PBEsol+D3 run on Ga2GeS in I-42d, (110) surface, 7.9 Å film finished: calculated smallest direct gap = 1.174 eV
HSE run on LiLa2O3H in Immm, (010) surface, 3.7 Å film finished: calculated smallest direct gap = 4.373 eV
HSE run on MgCu2GeSe4 (100) surface in I-42m, no. 121, thickness t = 14.3 Å finished: calculated smallest direct gap = 1.452 eV
WC run on InAl4PSb4 in I-4, no. 82 finished: calculated smallest direct gap = 1.230 eV
optPBE-vdW run on CoTeBr in C2/m, no. 12, isolated sheet, 5-layer-thick film finished: calculated smallest direct gap = 0.540 eV
sX-LDA run on Ga5As4Sb (100) surface in I-4, no. 82, thickness t = 18.2 Å finished: calculated smallest direct gap = 1.352 eV
HISS run on Cu2SnBr6 in R-3, sheet, 1 layer finished: calculated smallest direct gap = 2.284 eV
GGA-PBEsol run on Sr2BiI, (11-20) film, about 10 Å thick (on the ordered crystal's own axes) finished: calculated smallest direct gap = 0.808 eV
HSE run on Ba5Se4Te (100) surface in Immm, no. 71, thickness t = 7.0 Å finished: calculated smallest direct gap = 1.798 eV
HISS run on HfSi2C3 in Imm2, (100) surface, 6.4 Å film finished: calculated smallest direct gap = 1.995 eV
GGA-PBEsol run on Rb2PdI6 (101) surface in I4/m, no. 87, thickness t = 12.7 Å finished: calculated smallest direct gap = 0.594 eV
r²SCAN run on Ge5SSe3Te (11-20) surface in R3m, no. 160, thickness t = 4.0 Å finished: calculated smallest direct gap = 1.206 eV
HSEsol run on As2SSe2 in R-3m, no. 166, isolated sheet, 3-layer-thick film finished: calculated smallest direct gap = 1.037 eV
HISS+SOC run on HgSe (100) surface in Pmmn, no. 59, thickness t = 10.8 Å finished: calculated smallest direct gap = 1.474 eV [measured: bulk HgSe (F-43m): band gap = 0.0 eV (zero-gap material)]
r²SCAN run on CdHg2Se2Te (110) surface in Cmc21, no. 36, thickness t = 6.6 Å finished: calculated smallest direct gap = 1.546 eV
sX-LDA run on SbAsTe3 in Pnma, no. 62, isolated sheet, 2-layer-thick film finished: calculated smallest direct gap = 1.010 eV